DFT results

oxygen vacancy near the a-HfO2/a-In3GaZn2O8 interface, 0.0 Å into the amorphous HfO2 from interface 2 by r²SCAN (remark: one site in one model; shallow levels aren't counted; includes a wider rearrangement of the stack; a lower structure may be missing) → Fermi-level-independent charge state in the band gap of amorphous In3GaZn2O8 2 e